DFT results

crystal  case  theory  remark  result
unsupported 6-cation-layer (111) slab cleaved from ferroelectric o-HfO2 (Pca21)  polar axis c, with 1 × (OH⁻ added on the positive face and H⁺ added on the negative face) per 45 Å² cell  r2SCAN+rVV10  not checked against measurements; sensitive to the arrangement of H  electron potential energy in vacuum outside the positive polar surface minus that outside the negative one 0.55 eV; ionization energy shift with respect to the bare film (referenced to the bulk band edge, average of both faces) -0.63 eV
a free-standing (101) film of 8 cation layers cut from polar orthorhombic (Pca21) ZrO2  polar axis c, in-plane lattice relaxed, with areas as cut, bare, faces named by its polarization as cut  PBEsol on r2SCAN+rVV10 geometries  not checked against measurements; the film left that phase as it relaxed, and what it became depends on the search  electron potential energy in vacuum outside the positive polar surface minus that outside the negative one -0.01 eV
unsupported 6-cation-layer (001) slab cleaved from ferroelectric o-Hf0.5Zr0.5O2 (Pca21)  polar axis c, Hf and Zr in alternate planes, with 1 H2O taken up on each face per 26 Å² cell, faces named by its polarization as cut  LDA on r2SCAN+rVV10 geometries  not checked against measurements; the film left that phase as it relaxed, and what it became depends on the search; sensitive to the arrangement of H  electron potential energy in vacuum outside the positive polar surface minus that outside the negative one -0.41 eV